At the DFT (r2SCAN) level, a defect pair of interstitial silicon and substitutional tellurium in diamond cubic Si (Fd3̄m, cubic) (remark: the host may rearrange around Te_Si–Si_i(0)) shows a binding energy (positive if they attract) (Te_Si(0) + Si_i(0) → Te_Si–Si_i(0)) of 1.90 eV.

At the DFT (r2SCAN) level, a neutral vacancy on the phosphorus sublattice in tetragonal PPd₅Sn (P4/mmm, tetragonal) (P-rich regime) shows a formation energy of 2.01 eV.

At the DFT (r2SCAN) level, orthorhombic CuGa₂O₁₀Se₃ (Pmna, orthorhombic) shows a net magnetic moment of 0.00 μB per atom.

According to DFT (r2SCAN), the (010) surface of BaZnF4 (Cmc21) (ending in F over F and Ba) has a tensile surface stress averaged over directions of 0.3 N/m.